Task: estimate the r2SCAN+rVV10 result for melt-quenched amorphous 90.1ZrO2·6.6Al2O3·3.3La2O3 (remark: a learned potential made the glass).
Answer: mass density ρm 5.379 g/cc, elastic modulus 139.884 GPa, cation coordination number (mean) 6.412, mean bond distance 2.136 Å and formation energy per atom (E_form) -3.634 eV/atom

Q: What does r2SCAN with HSE06's shift give for melt-quenched amorphous Si0.75Al0.25O0.401N0.982 (remark: a learned potential made the glass)?
A: The calculated Eg (Tauc) is 4.946 eV and the n(633 nm) is 1.898.

Task: estimate the r2SCAN+rVV10 result for melt-quenched amorphous 45.5ZrO2·19.8Nb2O5·34.7HfO2 (remark: a learned potential made the glass; this method failed its lab check; its conductivities tend to be low).
Answer: Allen–Feldman thermal conductivity κAF at room temperature 0.886 W/mK and thermal diffusivity α at room temperature 0.364 mm²/s

Q: What does a learned potential give for melt-quenched amorphous Si0.77Sr0.14Mg0.09O1.423N0.232?
A: The ρ_mass is 2.779 g/cc, the number density n is 71.555 atoms/nm³ and the mean coordination number (CN) of cations is 4.458.

Task: estimate the r2SCAN+rVV10 result for melt-quenched amorphous Ge49Te32Se19 (remark: a learned potential made the glass).
Answer: harmonic lattice specific heat CV at 100 K 0.205 J/g·K, harmonic lattice specific heat CV at 150 K 0.237 J/g·K, harmonic lattice specific heat CV at 200 K 0.251 J/g·K, harmonic lattice specific heat CV at 250 K 0.258 J/g·K, harmonic lattice specific heat CV at room temperature 0.263 J/g·K and harmonic lattice specific heat CV at 400 K 0.267 J/g·K

Task: estimate the r2SCAN+rVV10 result for amorphous Si62Al26Li12 oxide (remark: a learned potential made the glass).
Answer: Cahill minimum lattice thermal conductivity at room temperature 1.1 W/mK, Cahill–Pohl κ_min in the high-temperature limit 1.3 W/mK, longitudinal sound velocity vl 5.99 km s⁻¹ and transverse elastic wave velocity 3.54 km s⁻¹

Q: What does r2SCAN+rVV10 give for amorphous Sb22Ge21As19Se38 (remark: a learned potential made the glass)?
A: The harmonic lattice specific heat CV at 500 K is 0.284 J/g·K and the harmonic lattice specific heat CV at 600 K is 0.286 J/g·K.

Q: What does r2SCAN+rVV10 give for amorphous Si53Ba31B16 oxynitride with 38% N (remark: a learned potential made the glass)?
A: The harmonic lattice specific heat CV at 100 K is 0.203 J/g·K, the harmonic lattice specific heat CV at 150 K is 0.288 J/g·K, the harmonic lattice specific heat CV at 200 K is 0.360 J/g·K, the harmonic lattice specific heat CV at 250 K is 0.419 J/g·K, the harmonic lattice specific heat CV at room temperature is 0.469 J/g·K and the harmonic lattice specific heat CV at 400 K is 0.543 J/g·K.

Task: estimate the r2SCAN+rVV10 result for melt-quenched amorphous 56SnO2·32ZnO·12SiO2 (remark: a learned potential made the glass).
Answer: mass density ρm 5.790 g/cc, elastic modulus 111.065 GPa, cation coordination number (mean) 5.173, mean bond distance 2.010 Å and formation energy per atom (E_form) -1.858 eV/atom

Q: What does r2SCAN+rVV10 give for melt-quenched amorphous (In2O3)0.73(Ga2O3)0.27 (remark: a learned potential made the glass; this method failed its lab check; its conductivities tend to be low)?
A: The kAF (T = 100 K) is 0.437 W/mK, the kAF (T = 150 K) is 0.568 W/mK, the kAF (T = 200 K) is 0.658 W/mK, the kAF (T = 250 K) is 0.720 W/mK, the kAF (T = 400 K) is 0.814 W/mK and the kAF (T = 500 K) is 0.842 W/mK.

Q: What does r2SCAN with HSE06's shift give for melt-quenched amorphous 74ZnO·26GeO2 (remark: a learned potential made the glass)?
A: The n(633 nm) is 1.930.

Task: estimate the r2SCAN+rVV10 result for melt-quenched amorphous 41.8Al2O3·58.2MgO (remark: a learned potential made the glass).
Answer: mass density ρm 3.010 g/cc, elastic modulus 143.207 GPa, cation coordination number (mean) 4.561, mean bond distance 1.895 Å and formation energy per atom (E_form) -3.123 eV/atom